Simulation summary

We ran HSE06 on r2SCAN+rVV10 geometries on perovskite BaTiO3 with 1 K for Ba and 1 Ta for Ti in 8 formula units (one quasi-random cell, stress-free) (remark: not checked against measurements) and found that its energy relative to 0.875 perovskite BaTiO3 + 0.125 perovskite KTaO3 is 23.2 meV per formula unit. When O_i near the a-Al$_2$O$_3$/a-In$_3$GaZn$_2$O$_8$ interface (2.7 Å into the amorphous In3GaZn2O8 from interface 1, bonded to 1 In + 1 O + 1 Zn at charge +1, bonded to 2 Ga + 1 In at charge -2, Fermi level at the VBM of amorphous In3GaZn2O8, against O2 molecules) is calculated with r2SCAN (remark: one site in one model; the defect moves or rebonds away from this site; not converged with the cell's size; not checked against measurements), the formation energy (charge 0) is 0.88 eV.